Calculated properties

W-for-Sc substitution at the Σ11 (113)[1-10] STGB of L1₂-ordered Al<sub>3</sub>Sc, areal solute density 1.81 atoms/nm² by DFT (r2SCAN) -> shortest W–Al interatomic distance 2.65 Å, shortest W–Sc interatomic distance 2.92 Å, W solute Bader net charge -2.66 e, grain boundary expansion relative to the clean boundary, measured along the boundary normal -0.10 Å